When Ni2VMg3 (Fd-3m, no. 227) is calculated with r²SCAN, the magnetic moment is 0.0 μB/atom.
When SrCoS2O8 (R-3, no. 148) is calculated with r2SCAN+U, the magnetic moment is 0.2 μB/atom.
When Ni4TiSi2 (P42/mnm, no. 136) is calculated with r²SCAN, the magnetic moment is 0.0 μB/atom.
We ran r²SCAN on Y5Ge2O12 (C2/m, no. 12) and found that its magnetic moment is 0.1 μB/atom.
When Cu2Pt4Pd3 (C2/m, no. 12) is calculated with r²SCAN, the magnetic moment is 0.1 μB/atom.
When IrMo2Ti8 (C2/m, no. 12) is calculated with r²SCAN, the magnetic moment is 0.0 μB/atom.
When Co5Sc2P3 (Cmc21, no. 36) is calculated with r²SCAN, the magnetic moment is 0.3 μB/atom.
When CeFrSe2 (R-3m, no. 166) is calculated with r2SCAN+rVV10, the magnetic moment is 0.0 μB/atom.
When AuCeGe (P63mc, no. 186) is calculated with r²SCAN, the magnetic moment is 0.0 μB/atom.
When PaBeBa2S5 (P21, no. 4) is calculated with r2SCAN+rVV10, the magnetic moment is 0.0 μB/atom.
When cesium hexafluorocobaltate(IV) (Fm-3m, no. 225) is calculated with r2SCAN+U, the magnetic moment is 0.1 μB/atom.
When Rh5MnMg6 (Cmmm, no. 65) is calculated with r²SCAN, the magnetic moment is 0.0 μB/atom.